Calculated properties

At the r²SCAN level, interstitial Ta in wurtzite GaN [P63mc] (net spin 0 μB at charge +3 and 1 μB at charge +2) (remark: the same atoms are lower as another defect; this method missed its lab check) shows a transition level above valence band (+3/+2) of 1.73 eV and a transition level below conduction band (+3/+2) of 0.64 eV.
At the r2SCAN+rVV10 level, tetragonal (P42/nmc) Hf0.5Zr0.5O2:Gd,F with Gd at a cation-site fraction of 12.5% and F at an anion-site fraction of 6.25% (cell and ions relaxed to zero stress, single Hf14Zr14Gd4O60F4 SQS cell) shows an effective coordination number of O of 3.4, a mean bond length of O of 2.162 Å, an effective coordination number of F of 2.6 and a mean bond length of F of 2.209 Å.